We ran LDA on the barium cadmium oxide Ba₂CdO₃ (No. 164) and found that its elastic stiffness constant C13 is 75.52 GPa, its elastic stiffness constant C33 is 153.4 GPa, its elastic stiffness constant C44 is 44.12 GPa, its Voigt-Reuss-Hill Poisson ratio ν_VRH is 0.378, its polycrystalline P-wave velocity is 4.455 km s⁻¹ and its polycrystalline transverse sound velocity is 1.975 km s⁻¹.
We ran PBEsol on the lead calcium sulfide PbCaS₂ (No. 166) and found that its elastic stiffness constant C13 is 45.29 GPa, its elastic stiffness constant C33 is 98.69 GPa, its elastic stiffness constant C44 is 48.96 GPa, its Voigt-Reuss-Hill Poisson ratio ν_VRH is 0.258, its polycrystalline P-wave velocity is 4.482 km s⁻¹ and its polycrystalline transverse sound velocity is 2.560 km s⁻¹.
We ran LDA+U on ZrSn2O6 (P-31m) and found that its elastic stiffness constant C13 is 149.0 GPa, its elastic stiffness constant C33 is 212.4 GPa, its elastic stiffness constant C44 is 130.5 GPa, its Voigt-Reuss-Hill Poisson ratio ν_VRH is 0.294, its polycrystalline P-wave velocity is 7.008 km s⁻¹ and its polycrystalline transverse sound velocity is 3.783 km s⁻¹.
We ran r2SCAN on the Cd-Zr-Al compound CdZr₂Al (No. 123) and found that its elastic stiffness constant C13 is 68.34 GPa, its elastic stiffness constant C33 is 149.7 GPa, its elastic stiffness constant C44 is 76.50 GPa, its Voigt-Reuss-Hill Poisson ratio ν_VRH is 0.291, its polycrystalline P-wave velocity is 4.939 km s⁻¹ and its polycrystalline transverse sound velocity is 2.683 km s⁻¹.
We ran PBEsol on Mo2SiP (P4mm) and found that its elastic stiffness constant C13 is 153.4 GPa, its elastic stiffness constant C33 is 377.6 GPa, its elastic stiffness constant C44 is 169.6 GPa, its directionally averaged bare plasma frequency is 4.727 eV, its in-plane Drude plasma frequency is 4.589 eV and its c-axis unscreened plasma energy is 4.992 eV.
When PbVAsO6 (P312) is calculated with HSE06, the elastic stiffness constant C13 is 60.38 GPa, the elastic stiffness constant C33 is 130.6 GPa, the elastic stiffness constant C44 is 39.30 GPa, the Voigt-Reuss-Hill Poisson ratio ν_VRH is 0.325, the polycrystalline P-wave velocity is 5.392 km s⁻¹ and the polycrystalline transverse sound velocity is 2.748 km s⁻¹.
When InAl3O6 (R-3) is calculated with PBEsol, the elastic stiffness constant C13 is 72.70 GPa, the elastic stiffness constant C33 is 302.9 GPa, the elastic stiffness constant C44 is 74.33 GPa, the Voigt-Reuss-Hill Poisson ratio ν_VRH is 0.255, the polycrystalline P-wave velocity is 8.229 km s⁻¹ and the polycrystalline transverse sound velocity is 4.720 km s⁻¹.
We ran PBEsol on the lead mercury sulfide PbHg₃S₄ (No. 121) and found that its elastic stiffness constant C13 is 49.17 GPa, its elastic stiffness constant C33 is 61.05 GPa, its elastic stiffness constant C44 is 4.11 GPa, its Voigt-Reuss-Hill Poisson ratio ν_VRH is 0.447, its polycrystalline P-wave velocity is 2.938 km s⁻¹ and its polycrystalline transverse sound velocity is 0.910 km s⁻¹.
When MnCo2Zn4 (R-3m) is calculated with PBEsol, the elastic stiffness constant C13 is 54.41 GPa, the elastic stiffness constant C33 is 261.1 GPa, the elastic stiffness constant C44 is 44.18 GPa, the highest spin magnetic moment among all atomic sites is 2.901 μB, the Voigt-Reuss-Hill Poisson ratio ν_VRH is 0.341 and the polycrystalline P-wave velocity is 4.932 km s⁻¹.
We ran rVV10 on Ba3 S4 Sb2 Te2 (No. 166) and found that its elastic stiffness constant C13 is 29.18 GPa, its elastic stiffness constant C33 is 53.26 GPa, its elastic stiffness constant C44 is 27.94 GPa and its Voigt-Reuss-Hill Poisson ratio ν_VRH is 0.276.
When the scandium manganese gold carbide Sc₂MnAuC (No. 123) is calculated with HSE06 (remark: not the ground state), the elastic stiffness constant C13 is 58.29 GPa, the elastic stiffness constant C33 is 223.1 GPa, the elastic stiffness constant C44 is 68.30 GPa, the highest spin magnetic moment among all atomic sites is 3.663 μB, the Voigt-Reuss-Hill Poisson ratio ν_VRH is 0.227 and the polycrystalline P-wave velocity is 5.504 km s⁻¹.
When MgBiO3 (R-3) is calculated with HISS, the elastic stiffness constant C13 is 93.40 GPa, the elastic stiffness constant C33 is 250.7 GPa, the elastic stiffness constant C44 is 74.86 GPa, the Voigt-Reuss-Hill Poisson ratio ν_VRH is 0.277, the polycrystalline P-wave velocity is 5.992 km s⁻¹ and the polycrystalline transverse sound velocity is 3.326 km s⁻¹.
We ran PBEsol on the Mo-V-Ir compound MoVIr₂ (No. 123) and found that its elastic stiffness constant C13 is 245.2 GPa, its elastic stiffness constant C33 is 478.4 GPa, its elastic stiffness constant C44 is 198.0 GPa, its directionally averaged bare plasma frequency is 7.245 eV, its in-plane Drude plasma frequency is 7.689 eV and its c-axis unscreened plasma energy is 6.262 eV.
When the Fe-Pd-Cu compound Fe₂Pd₃Cu (No. 123) is calculated with PBEsol, the elastic stiffness constant C13 is 165.7 GPa, the elastic stiffness constant C33 is 247.5 GPa, the elastic stiffness constant C44 is 108.8 GPa, the highest spin magnetic moment among all atomic sites is 2.973 μB, the Voigt-Reuss-Hill Poisson ratio ν_VRH is 0.326 and the polycrystalline P-wave velocity is 5.274 km s⁻¹.
We ran PBEsol on K4CdAs2 (R-3m) and found that its elastic stiffness constant C13 is 7.50 GPa, its elastic stiffness constant C33 is 38.48 GPa, its elastic stiffness constant C44 is 4.93 GPa, its Voigt-Reuss-Hill Poisson ratio ν_VRH is 0.290, its polycrystalline P-wave velocity is 3.158 km s⁻¹ and its polycrystalline transverse sound velocity is 1.718 km s⁻¹.
We ran PBEsol on Sc2GaAl2N5 (R3m) and found that its elastic stiffness constant C13 is 91.10 GPa, its elastic stiffness constant C33 is 519.7 GPa, its elastic stiffness constant C44 is 134.6 GPa, its Voigt-Reuss-Hill Poisson ratio ν_VRH is 0.229, its polycrystalline P-wave velocity is 9.458 km s⁻¹ and its polycrystalline transverse sound velocity is 5.610 km s⁻¹.
We ran rVV10 on Hf1 S4 Se2 V2 (No. 164) and found that its elastic stiffness constant C13 is 15.76 GPa, its elastic stiffness constant C33 is 43.77 GPa, its elastic stiffness constant C44 is 12.86 GPa, its highest spin magnetic moment among all atomic sites is 1.117 μB and its Voigt-Reuss-Hill Poisson ratio ν_VRH is 0.254.
We ran LDA on La2SH4 (R-3m) and found that its elastic stiffness constant C13 is 39.80 GPa, its elastic stiffness constant C33 is 143.5 GPa, its elastic stiffness constant C44 is 33.90 GPa, its Voigt-Reuss-Hill Poisson ratio ν_VRH is 0.262, its polycrystalline P-wave velocity is 5.205 km s⁻¹ and its polycrystalline transverse sound velocity is 2.956 km s⁻¹.
When the cadmium mercury zinc sulfide Cd₃Hg₂Zn₂S₇ (No. 160) is calculated with PBEsol, the elastic stiffness constant C13 is 46.50 GPa, the elastic stiffness constant C33 is 112.1 GPa, the elastic stiffness constant C44 is 16.95 GPa, the Voigt-Reuss-Hill Poisson ratio ν_VRH is 0.362, the polycrystalline P-wave velocity is 4.019 km s⁻¹ and the polycrystalline transverse sound velocity is 1.869 km s⁻¹.
When the barium copper arsenide BaCuAs (No. 187) is calculated with PBEsol, the elastic stiffness constant C13 is 28.20 GPa, the elastic stiffness constant C33 is 100.1 GPa, the elastic stiffness constant C44 is 31.58 GPa, the Voigt-Reuss-Hill Poisson ratio ν_VRH is 0.240, the polycrystalline P-wave velocity is 4.149 km s⁻¹ and the polycrystalline transverse sound velocity is 2.426 km s⁻¹.
We ran PBEsol on the rubidium copper oxide RbCu₃O₂ (No. 164) and found that its elastic stiffness constant C13 is 10.04 GPa, its elastic stiffness constant C33 is 21.30 GPa, its elastic stiffness constant C44 is 5.34 GPa, its Voigt-Reuss-Hill Poisson ratio ν_VRH is 0.317, its polycrystalline P-wave velocity is 2.665 km s⁻¹ and its polycrystalline transverse sound velocity is 1.379 km s⁻¹.
We ran PBEsol on MoMgZn2 (P4/mmm) and found that its elastic stiffness constant C13 is 71.72 GPa, its elastic stiffness constant C33 is 157.5 GPa, its elastic stiffness constant C44 is 49.95 GPa, its directionally averaged bare plasma frequency is 5.881 eV, its in-plane Drude plasma frequency is 6.378 eV and its c-axis unscreened plasma energy is 4.734 eV.
When Li2BaZrO4 (I-42m) is calculated with PBEsol, the elastic stiffness constant C13 is 40.44 GPa, the elastic stiffness constant C33 is 109.0 GPa, the elastic stiffness constant C44 is 17.78 GPa, the Voigt-Reuss-Hill Poisson ratio ν_VRH is 0.330, the polycrystalline P-wave velocity is 4.912 km s⁻¹ and the polycrystalline transverse sound velocity is 2.473 km s⁻¹.
We ran PBEsol on the magnesium zirconium carbide MgZr₂C (No. 160) and found that its elastic stiffness constant C13 is 34.29 GPa, its elastic stiffness constant C33 is 152.5 GPa, its elastic stiffness constant C44 is 3.89 GPa, its directionally averaged bare plasma frequency is 3.256 eV, its in-plane Drude plasma frequency is 3.601 eV and its c-axis unscreened plasma energy is 2.421 eV.
We ran HSE12s on the Zr-Ir-Zn compound ZrIr₂Zn (No. 123) and found that its elastic stiffness constant C13 is 200.0 GPa, its elastic stiffness constant C33 is 297.6 GPa, its elastic stiffness constant C44 is 112.4 GPa, its Voigt-Reuss-Hill Poisson ratio ν_VRH is 0.327, its polycrystalline P-wave velocity is 4.830 km s⁻¹ and its polycrystalline transverse sound velocity is 2.451 km s⁻¹.
We ran PBEsol on RhAl3S6 (R-3) and found that its elastic stiffness constant C13 is 51.45 GPa, its elastic stiffness constant C33 is 119.5 GPa, its elastic stiffness constant C44 is 50.12 GPa, its Voigt-Reuss-Hill Poisson ratio ν_VRH is 0.246, its polycrystalline P-wave velocity is 6.441 km s⁻¹ and its polycrystalline transverse sound velocity is 3.738 km s⁻¹.
When Fe6ZnSi (P4/mmm) is calculated with r2SCAN (remark: doubtful: it relaxed to a cell whose proportions differ from the given one's by over 8%), the elastic stiffness constant C13 is 161.5 GPa, the elastic stiffness constant C33 is 193.9 GPa, the elastic stiffness constant C44 is 131.8 GPa, the highest spin magnetic moment among all atomic sites is 2.625 μB, the Voigt-Reuss-Hill Poisson ratio ν_VRH is 0.344 and the polycrystalline P-wave velocity is 5.818 km s⁻¹.
We ran PBEsol on the mercury zinc telluride HgZn₄Te₅ (No. 156) and found that its elastic stiffness constant C13 is 27.89 GPa, its elastic stiffness constant C33 is 95.31 GPa, its elastic stiffness constant C44 is 17.23 GPa, its Voigt-Reuss-Hill Poisson ratio ν_VRH is 0.309, its polycrystalline P-wave velocity is 3.470 km s⁻¹ and its polycrystalline transverse sound velocity is 1.823 km s⁻¹.
When Ca1 Cu2 O4 Si1 (No. 121) is calculated with PBEsol+U+D4 (remark: doubtful: it relaxed to a cell whose proportions differ from the given one's by over 8%), the elastic stiffness constant C13 is 106.3 GPa, the elastic stiffness constant C33 is 94.17 GPa, the elastic stiffness constant C44 is 49.38 GPa, the Voigt-Reuss-Hill Poisson ratio ν_VRH is 0.375, the polycrystalline P-wave velocity is 5.691 km s⁻¹ and the polycrystalline transverse sound velocity is 2.542 km s⁻¹.
When NaLiO2 (P63/mmc) is calculated with PBEsol, the elastic stiffness constant C13 is 26.17 GPa, the elastic stiffness constant C33 is 137.3 GPa, the elastic stiffness constant C44 is 31.48 GPa, the Voigt-Reuss-Hill Poisson ratio ν_VRH is 0.237, the polycrystalline P-wave velocity is 6.821 km s⁻¹ and the polycrystalline transverse sound velocity is 4.004 km s⁻¹.
When I6 Li2 Te1 (No. 148) is calculated with rVV10, the elastic stiffness constant C13 is 10.01 GPa, the elastic stiffness constant C33 is 25.82 GPa, the elastic stiffness constant C44 is 7.35 GPa and the Voigt-Reuss-Hill Poisson ratio ν_VRH is 0.275.
When Hf3 S1 Se9 Sn2 (No. 156) is calculated with rVV10, the elastic stiffness constant C13 is 12.55 GPa, the elastic stiffness constant C33 is 38.82 GPa, the elastic stiffness constant C44 is 8.44 GPa and the Voigt-Reuss-Hill Poisson ratio ν_VRH is 0.260.